DFT results

According to r2SCAN+U, ScTi$_3$O$_8$ [No. 2] has a bulk modulus of 162 GPa.
At the r2SCAN+rVV10 level, BiGeTe$_2$ [No. 164] shows a bulk modulus of 32 GPa.
At the DFT-r2SCAN level, Th$_2$CuAl$_2$Si$_3$ [No. 156] shows a bulk modulus of 105 GPa.
At the DFT-r2SCAN level, HfTa2O7 [Cm] shows a bulk modulus of 191 GPa.
At the DFT-r2SCAN level, CaGeO$_3$ [No. 88] shows a bulk modulus of 129 GPa. Experimentally, it has a bulk modulus of 124 GPa (garnet).
At the DFT-PBEsol level, TaFe$_2$Cu$_3$ [No. 191] shows a bulk modulus of 185 GPa.
According to DFT-r2SCAN, NaHf$_2$TaN$_4$ [No. 194] has a bulk modulus of 182 GPa.
According to DFT-r2SCAN, HfNbAl$_2$ [No. 139] has a bulk modulus of 136 GPa.